DFT results

At the PBEsol level, ordered W0.375Mo0.625N in #187 ((0001) in-plane biaxial strain of -1.5%) shows a D(E) averaged from about 0.4 eV below to about 0.4 eV above EF of 0.384 states/eV per atom, an energy difference ΔE with respect to the unstrained lattice of 11.50 meV/atom and a mean in-plane normal stress in the tension-positive convention of -12.35 GPa.

According to PBEsol, ZrMo5N6 in C2/m (+1.6% biaxial strain in the (001) plane) has a D(E) averaged from about 0.4 eV below to about 0.4 eV above EF of 0.405 states/eV per atom, an energy difference ΔE with respect to the unstrained lattice of 9.946 meV/atom and a mean in-plane normal stress in the tension-positive convention of 9.808 GPa.

According to revPBE, ordered CoGe0.625Si0.375 in #146 (at 3 GPa) has a D(E) averaged from about 0.4 eV below to about 0.4 eV above EF of 0.444 states/eV per atom.

According to PBEsol, ZrTa2Nb3N6 in #8 (+0.75% uniaxial deformation along [001]) has a D(E) averaged from about 0.4 eV below to about 0.4 eV above EF of 0.276 states/eV per atom, an energy difference ΔE with respect to the unstrained lattice of 0.926 meV/atom and a stress along the uniaxial loading direction (positive for tension) of 3.641 GPa.

At the LDA level, HfTi2V3N6 in #12 (+1% uniaxial deformation along [001]) shows a D(E) averaged from about 0.4 eV below to about 0.4 eV above EF of 0.570 states/eV per atom.

According to PBEsol, HfW2N3 in #10 (at 5 GPa) has a D(E) averaged from about 0.4 eV below to about 0.4 eV above EF of 0.506 states/eV per atom.

At the PBE level, ordered HfRuAs0.5P0.5 in #174 shows a D(E) averaged from about 0.4 eV below to about 0.4 eV above EF of 0.472 states/eV per atom.

At the PBE level, Li2FeTe2 in #115 (without spin polarization) shows a D(E) averaged from about 0.4 eV below to about 0.4 eV above EF of 1.148 states/eV per atom and a total energy with respect to the ferromagnetically initialised solution of 912.5 meV per Fe atom.

At the AM05 level, MnFeNi2 in #47 ((001) in-plane biaxial strain of -2%) shows a D(E) averaged from about 0.4 eV below to about 0.4 eV above EF of 0.986 states/eV per atom and a highest spin moment of any atom of 2.757 μB.

At the PBEsol level, V2CN in #164 (magnetic ordering: ferromagnetic) shows a D(E) averaged from about 0.4 eV below to about 0.4 eV above EF of 0.703 states/eV per atom, a near-EF spin polarization of -4.55 % and a highest spin moment of any atom of 0.308 μB.

According to AM05, Ti2Ni in #227 (remark: doubtful: the average over energy may be far from the value at the Fermi level itself, and can even change the other way) has a D(E) averaged from about 0.4 eV below to about 0.4 eV above EF of 1.480 states/eV per atom.

According to AM05, MnS2 in #205 has a D(E) averaged from about 0.4 eV below to about 0.4 eV above EF of 0.718 states/eV per atom, a near-EF spin polarization of -93.83 % and a highest spin moment of any atom of 1.069 μB. In experiments on MnS2 (pyrite, Pa-3), the ordered moment is 5 μB (for Mn).

At the rev-vdW-DF2 level, ordered VW0.5Mo0.5S4 in #187 ((0001) in-plane biaxial strain of +1.5%) shows a D(E) averaged from about 0.4 eV below to about 0.4 eV above EF of 0.311 states/eV per atom, a near-EF spin polarization of -19.77 %, a highest spin moment of any atom of 0.686 μB, an energy difference ΔE with respect to the unstrained lattice of 5.785 meV/atom and a mean in-plane normal stress in the tension-positive convention of 3.610 GPa.

According to PBEsol, Ge2InSbTe5 in P-3m1 (P-3m1 order with 0% unlike pairs) has a D(E) averaged from about 0.4 eV below to about 0.4 eV above EF of 0.234 states/eV per atom.

At the RPBE level, CoNi3Si8 in #47 (remark: doubtful) shows a D(E) averaged from about 0.4 eV below to about 0.4 eV above EF of 0.227 states/eV per atom.

At the PBE+D3(BJ) level, Mo3ReS5Se3 in #6 (ε = +2% along [010], all other strain components zero) (remark: doubtful) shows a D(E) averaged from about 0.4 eV below to about 0.4 eV above EF of 0.282 states/eV per atom.